At the r2SCAN meta-GGA level, Cd substituting for Al (8-fold site) in MoRu5Al4 in P4/mmm (1 in 16) shows a lattice parameter a of 3.002 Å, a c of 15.23 Å, an average bond length at the dopant site (8 nearest neighbors) of 2.671 Å and a relative change in volume per atom of 1.221 %.
According to r²SCAN+SOC, a neutral Ti-site vacancy in TiMoAl6 in No. 123 (cell size N_atoms = 32) has a mean density of states in a window of roughly ±0.4 eV centred on EF of 0.340 states/eV per atom.
According to r2SCAN meta-GGA, the (101) facet of Mg2TaPt3 in No. 123 (11.1 Å slab) has an electron work function of 4.22 eV.
At the r²SCAN+rVV10 level, the (001) surface of BaPdIn in C2/m (11.4 Å film) shows a mean density of states in a window of roughly ±0.2 eV centred on EF of 0.572 states/eV per atom.
At the r2SCAN meta-GGA level, TiWN in No. 109 shows a mean density of states in a window of roughly ±0.2 eV centred on EF of 0.497 states/eV per atom.
According to MS-PBEl, corundum-type Ti2O3 in R-3c has a mean density of states in a window of roughly ±0.4 eV centred on EF of 0.494 states/eV per atom.
At the MACE-MPA-0 (machine-learned potential) level, the (11-20) facet of Sc4IrCoNi2 in No. 166 (8.9 Å slab) shows a surface energy σ of 1.34 J/m2.
At the PET-OMat-S (machine-learned potential) level, a S substitutional on As (site 4 of 6) in InAl4BAs6 in No. 156 (substituted fraction x = 1/24) shows a substitutional energy of -0.20 eV.
According to r2SCAN meta-GGA, Sc2Cu2Al2InSn in Cmmm has a volume of 17.8 Å^3/atom.
According to DFT (PBEsol), the (110) facet of BaB6 in No. 221 (15.0 Å slab) has a surface energy σ of 2.83 J/m2.
According to MACE-MPA-0 (machine-learned potential), a vanadium substitutional on Ta in Ta2Ni3Zn in No. 194 (substituted fraction x = 1/12) has a substitutional energy of 0.13 eV.
According to r²SCAN+rVV10, a Ga substitutional on Mg in akimotoite (MgSiO3) (substituted fraction x = 1/14) (remark: doubtful: the cell isn't fully relaxed) has a net spin magnetization integrated over the cell of 1 Bohr magnetons and a maximum site-projected spin moment of 0.254 Bohr magnetons.